First-principles data

extra hydrogen atom in an interstitial position near the (001) Si/SiO2 boundary (atomistic model 2), Δz = 0.1 Å into Si from interface 1, 2 Si bonded in the +1 state, 1 Si in the -1 state / HSE06 (remark: one site in one model; a metastable level; includes a wider rearrangement of the stack; its rebonding leaves an atom further out short of a bond; this method missed its lab check) / Et − Ev (0/-1), Si 0.67 eV / separation of the Si conduction-band bottom from the 0/-1 charge-state transition level, E_CBM − ε 0.46 eV / (0/-1) charge transition level above the VBM of amorphous SiO2 4.43 eV / depth of the (0/-1) defect level below the conduction band edge of amorphous SiO2 3.04 eV